DFT results

Compound  System  Theory  Remark  Result
amorphous SiO2 with a methylated surface, used as a model of SiOCH, having 2.8 Si-CH3 and 1.4 OH per square nanometer  Si2H6 adsorbed, 1.45 nm² of surface per supercell  transition-state theory on HSE06-D3(BJ)//r2SCAN+rVV10  not checked against measurements; one patch of a glass that a learned potential made; the slab may have a lower form  activation energy for molecular desorption from the Arrhenius equation at 250 °C 0.46 eV; log10 of the rate coefficient for molecular desorption in s⁻¹ at 150 °C 9.7; log10 of the rate coefficient for molecular desorption in s⁻¹ at 250 °C 10.8; log10 of the rate coefficient for molecular desorption in s⁻¹ at 350 °C 11.5; log10 of the rate coefficient for molecular desorption in s⁻¹ at 450 °C 12.0
amorphous HfO2 surface with an OH density of 6.7 nm⁻²  bis(cyclopentadienyl)dimethylhafnium adsorbed on a full inhibitor layer of (dimethylamino)trimethylsilane (bound by SiMe3(NMe2) + H* → SiC3H9* + C2H7N; 2.5 per nm²), less one molecule per cell,, 1.19 nm² of surface per supercell  transition-state theory on r2SCAN+rVV10  not checked against measurements; one patch of a glass that a learned potential made; with estimated vibrations  activation energy for molecular desorption from the Arrhenius equation at 250 °C 0.94 eV; log₁₀ of the Arrhenius prefactor for desorption of the intact molecule, in s⁻¹, at 250 °C 17.8; log10 of the rate coefficient for molecular desorption in s⁻¹ at 150 °C 6.6; log10 of the rate coefficient for molecular desorption in s⁻¹ at 250 °C 8.8; log10 of the rate coefficient for molecular desorption in s⁻¹ at 350 °C 10.2
a-Si3N4 with 4.3 NH2/nm² and 4.3 NH/nm²  ethanol adsorbed, 1.16 nm² of surface per supercell  transition-state theory on HSE06-D3(BJ)//r2SCAN+rVV10  not checked against measurements; one patch of a glass that a learned potential made; the slab has a lower form  activation energy for molecular desorption from the Arrhenius equation at 250 °C 0.77 eV; log10 of the rate coefficient for molecular desorption in s⁻¹ at 150 °C 7.4; log10 of the rate coefficient for molecular desorption in s⁻¹ at 250 °C 9.1; log10 of the rate coefficient for molecular desorption in s⁻¹ at 350 °C 10.3; log10 of the rate coefficient for molecular desorption in s⁻¹ at 450 °C 11.2
bare tungsten(110)  (benzene)(1,3-cyclohexadiene)ruthenium adsorbed, 1.13 nm² of surface per supercell  transition-state theory on r2SCAN+rVV10  crowded by its periodic images; the adsorbed molecule has a nearly broken bond  activation energy for molecular desorption from the Arrhenius equation at 250 °C 5.53 eV; log₁₀ of the Arrhenius prefactor for desorption of the intact molecule, in s⁻¹, at 250 °C 20.0; log10 of the rate coefficient for molecular desorption in s⁻¹ at 150 °C -45.9; log10 of the rate coefficient for molecular desorption in s⁻¹ at 250 °C -33.3; log10 of the rate coefficient for molecular desorption in s⁻¹ at 350 °C -24.8; log10 of the rate coefficient for molecular desorption in s⁻¹ at 450 °C -18.7
amorphous Al2O3 with 7.2 OH per nm²  Mo(C6H6)2 adsorbed on a full inhibitor layer of aniline (bound by aniline + OH* → C6H6N* + H2O; 4.5 per nm²), less one molecule per cell,, 1.11 nm² cell  transition-state theory on rev-vdW-DF2//r2SCAN+rVV10  not checked against measurements; a structure isn't fully relaxed; one patch of a glass that a learned potential made; the slab has a lower form; with estimated vibrations  activation energy for molecular desorption from the Arrhenius equation at 250 °C 0.46 eV; log10 of the rate coefficient for molecular desorption in s⁻¹ at 150 °C 10.9; log10 of the rate coefficient for molecular desorption in s⁻¹ at 250 °C 12.0; log10 of the rate coefficient for molecular desorption in s⁻¹ at 350 °C 12.7
bare ruthenium(0001)  bis(ethylcyclopentadienyl)ruthenium adsorbed on a full inhibitor layer of pentanenitrile (bound by BuCN → C5H8N* + ½ H2; 2.5 per nm²), 1.57 nm² of surface per supercell  transition-state theory on rev-vdW-DF2//r2SCAN+rVV10  not checked against measurements; with estimated vibrations  activation energy for molecular desorption from the Arrhenius equation at 250 °C 0.66 eV; log10 of the rate coefficient for molecular desorption in s⁻¹ at 150 °C 10.4; log10 of the rate coefficient for molecular desorption in s⁻¹ at 250 °C 11.9; log10 of the rate coefficient for molecular desorption in s⁻¹ at 350 °C 12.9
bare molybdenum(110)  MoO2Cl2 adsorbed on a full inhibitor layer of butanoic acid (bound by nPrCOOH → C4H7O* + O* + ½ H2; 3.9 per nm²), 1.54 nm² of surface per supercell  transition-state theory on rev-vdW-DF2//r2SCAN+rVV10  not checked against measurements; it binds more strongly between the inhibitors; the inhibitors move aside, over an unknown barrier; with estimated vibrations  activation energy for molecular desorption from the Arrhenius equation at 400 °C 0.78 eV; log10 of the rate coefficient for molecular desorption in s⁻¹ at 250 °C 10.6; log10 of the rate coefficient for molecular desorption in s⁻¹ at 400 °C 12.3
amorphous Ta2O5 surface with an OH density of 4.7 nm⁻²  HfCl4 adsorbed on a full inhibitor layer of aniline (bound by aniline + OH* → C6H6N* + H2O; 3.9 per nm²), 1.27 nm² of surface per supercell  transition-state theory on rev-vdW-DF2//r2SCAN+rVV10  not checked against measurements; one patch of a glass that a learned potential made; the slab has a lower form; with estimated vibrations  activation energy for molecular desorption from the Arrhenius equation at 250 °C 0.51 eV; log10 of the rate coefficient for molecular desorption in s⁻¹ at 150 °C 11.4; log10 of the rate coefficient for molecular desorption in s⁻¹ at 250 °C 12.6
bare TiN(100) surface  bis(cyclopentadienyl)ruthenium adsorbed on a full inhibitor layer of acetylacetone (enol) (bound by Hacac → C5H7O2* + ½ H2; 3.4 per nm²), less one molecule per cell,, 1.78 nm² of surface per supercell  transition-state theory on r2SCAN+rVV10  not checked against measurements; with estimated vibrations  activation energy for molecular desorption from the Arrhenius equation at 250 °C 0.45 eV; log₁₀ of the Arrhenius prefactor for desorption of the intact molecule, in s⁻¹, at 250 °C 16.3; log10 of the rate coefficient for molecular desorption in s⁻¹ at 150 °C 10.9; log10 of the rate coefficient for molecular desorption in s⁻¹ at 250 °C 12.0; log10 of the rate coefficient for molecular desorption in s⁻¹ at 350 °C 12.7
bare copper(111)  HfCl4 adsorbed on a full inhibitor layer of 1,3-dimethylimidazol-2-ylidene (bound by IMe → C5H7N2* + ½ H2; 3.4 per nm²), less one molecule per cell,, 1.48 nm² of surface per supercell  transition-state theory on rev-vdW-DF2//r2SCAN+rVV10  not checked against measurements; with estimated vibrations  activation energy for molecular desorption from the Arrhenius equation at 250 °C 0.68 eV; log10 of the rate coefficient for molecular desorption in s⁻¹ at 150 °C 8.7; log10 of the rate coefficient for molecular desorption in s⁻¹ at 250 °C 10.3; log10 of the rate coefficient for molecular desorption in s⁻¹ at 350 °C 11.3